First-principles data

Task: estimate the r²SCAN+rVV10 on rescaled r²SCAN geometries result for O trapped at a vacancy of Zr in ZrB2 [P6/mmm] (O next to 2 B, including the vacancy's formation, O taken from O2 gas, removed Zr referred to the pure element) (remark: not checked against measurements).
Answer: solution energy (without zero-point energy) 4.87 eV and solution energy (with zero-point energy from r2SCAN) 4.91 eV

Q: What does r²SCAN give for germanium substituting for lanthanum (Ge$_\text{La}$) in hexagonal La$_2$O$_3$ (total magnetic moment 0 μB for q = +1 and 1 μB for q = 0) (remark: one charge is never the lowest (negative U))?
A: The mass-weighted displacement ΔQ between the charge states (+1/0) is 3.83 amu^½ Å and the largest displacement of an atom between the charge states (+1/0) is 0.24 Å.

Q: What does DD-r²SCAN give for sulfur substituting for carbon adjacent to germanium substituting for silicon (S$_\text{C}$–Ge$_\text{Si}$) in 4H-SiC (on the hexagonal C and hexagonal Si sites, net moment 1 μB at charge +1 and 0 μB at charge 0) (remark: the pair isn't bound at some charges; from an extrapolated curve; such barriers missed their lab check, and real ones can be far lower)?
A: The classical capture barrier from the configuration-coordinate curves (hole capture at charge 0) is 2.42 eV.

Q: What does PBEsol on HSE06 geometries give for silicon substituting for aluminum adjacent to carbon substituting for aluminum (Si$_\text{Al}$–C$_\text{Al}$) in α-Al$_2$O$_3$ (charge -1, spin 1/2, about C1 symmetry, nucleus: O with 3 Al at 1.76 to 1.84 Å, 2.29 Å from the atom with the most spin)?
A: The isotropic ¹⁷O hyperfine coupling a is -71.0 MHz, the axial ¹⁷O hyperfine coupling b (A∥ = a + 2b) is -18.1 MHz, the quadrupole coupling eQVzz/h of ¹⁷O is 2.54 MHz and the net spin on the atom (in its Voronoi cell) is 0.111 electrons.

Q: What does GGA-PBEsol give for the band of the in-plane vibration of H bonded to three Mo (mixed with the up-and-down vibration of H bonded to three Mo; 2 modes per cell) at the reacting site after the step OH* → O* + H* (earlier: OH is adsorbed alone) on clean Mo(110) (A$_{cell}$ = 1.1 nm²) (remark: such values missed their lab check in r2SCAN+rVV10; the product may have lower forms)?
A: The harmonic wavenumber (intensity-weighted mean) is 823 cm-1.

Q: What does r²SCAN+rVV10 give for a rearranged form of amorphous Ta2O5 with OH, after adsorbing 3.1 HCl per nm² (1.27 nm² cell) (remark: from a provisional projection; one patch of a glass that a learned potential made; the starting surface has a lower form)?
A: The mean ICOHP of the intact back bonds to Ta before the modification (surface O bonded to 1 H of the added atoms) is -6.59 eV and the mean ICOHP of the intact back bonds to Ta after the modification (surface O bonded to 1 H of the added atoms) is -4.25 eV.

Q: What does r²SCAN on HSE06 geometries give for titanium substituting for zirconium adjacent to nitrogen substituting for oxygen (Ti$_\text{Zr}$–N$_\text{O}$) in m-ZrO$_2$ (+2 charge state, spin-1/2, at the O site with 3 Zr neighbors at an average distance of 2.09 Å, near-C1 symmetry)?
A: The net spin on all the N atoms is 0.77 electrons, the net spin on all the O atoms is 0.25 electrons, the net spin on all the Ti atoms is -0.04 electrons and the net spin on all the Zr atoms is 0.02 electrons.

Q: What does r²SCAN+rVV10 give for a 4-atom Fe nanocluster on a single-layer 1T-HfS$_2$ nanosheet (adsorption only, no surface reaction) (remark: this method missed its lab check)?
A: The energy of the heaped or upright form less the flat-lying form is 0.57 eV.

Task: estimate the B3LYP-D4/C-PCM result for intermediate 2 for NH$_3$-aided hydrolysis of the Ge–Si bond of GeH(SiH$_3$)(OH)–SiH$_3$, a cluster model of SiGe, in water (3 further explicit waters, etchant at 1 mol/L, associative path; at this point: with the bond broken and a new group on the center).
Answer: Ge-Si distance (bond to the leaving group) 4.287 Å

Task: estimate the r²SCAN+rVV10 result for a gain peak (mostly the symmetric C-H stretch of CH3 bonded to O) in the infrared difference spectrum (after less before, reacting groups only, field normal to the surface, 20 cm-1 line width) of the step N-H* + Si(nPr)(OMe)3 → N-Si(nPr)(OMe)2* + MeOH on β-Si3N4(0001) with 6.0 NH2 and 6.0 NH per nm² (1.5 nm² cell) (remark: such values missed their lab check in r2SCAN+rVV10; the product may have lower forms).
Answer: harmonic wavenumber 2980 cm-1

Task: estimate the HSE06-D3(BJ) on r²SCAN+rVV10 geometries result for a bilayer of SnSSe (S-Sn-Se from the bottom) on SnSe2 in AbC BcA stacking (sites lettered from the bottom, anions in capitals, strained to a common lattice) (remark: not checked against measurements; sensitive to the layer spacing, which this method didn't relax).
Answer: energy relative to AbC AbC stacking 27.15 meV per unit cell

Task: estimate the HSE06 on r²SCAN+rVV10 geometries result for Sn-substituted Pca2₁ HfO$_2$, 6.25% of cation sites (film orientation (001), biaxial strain -2%, one Hf$_{30}$Sn$_2$O$_{64}$ SQS, switching path: uniform, via tetragonal) (remark: not checked against measurements).
Answer: switching barrier 79.3 meV per formula unit